DFT results

When the reaction Al(OH)2* + F* → Al vacancy + AlF(OH)2(g) at a top Al atom (originally bonded to 6 F) on α-AlF3(01-12) at its sixfold site (1.92 nm² cell) is calculated with RPBE//r2SCAN+rVV10 (remark: not checked against measurements), the energy cost of releasing the etch product from the surface into the gas phase is 3.87 eV.